{"compound": "MgAg₅", "space_group": "Cmmm", "system": "(100)-oriented surface", "method": "r2SCAN", "workfunction [eV]": 4.0}
{"compound": "galena (PbS)", "space_group": "Fm3̄m", "method": "HSE06, on the structure from r²SCAN+rVV10", "ion-clamped dielectric constant from the HSE06 hybrid functional": 13.35, "experiment": "electronic permittivity 17.2 (NaCl type, 300 K)"}